{"compound": "Al5CuNi3Ru", "space_group": "P4mm, No. 99", "method": "revTPSS", "remark": "doubtful: it includes the strain energy of another functional's geometry", "formation energy from the elements [eV per atom]": -0.6}
{"compound": "Al2AsBi2In", "space_group": "Cm, No. 8", "method": "r²SCAN", "formation energy from the elements [eV per atom]": -0.2}
{"compound": "LaO6Ti2Y", "space_group": "P4/mmm, No. 123", "method": "PBE", "formation energy from the elements [eV per atom]": -3.1}
{"compound": "cubic CdIn2S4", "method": "LDA", "formation energy from the elements [eV per atom]": -0.7}
{"compound": "LiInHf2O6", "space_group": "Pmm2", "method": "PW91", "formation energy from the elements [eV per atom]": -2.7}
{"compound": "CoSi8W3", "space_group": "Immm, No. 71", "method": "PET-OMat-S (machine-learned potential)", "formation energy from the elements [eV per atom]": -0.2}
{"compound": "Sn2S3Se", "space_group": "Imm2", "method": "PBE", "remark": "doubtful: it includes the strain energy of another functional's geometry", "formation energy from the elements [eV per atom]": -0.4}
{"compound": "Co3RuSi4", "space_group": "R3, No. 146", "method": "PBEsol", "formation energy from the elements [eV per atom]": -0.7}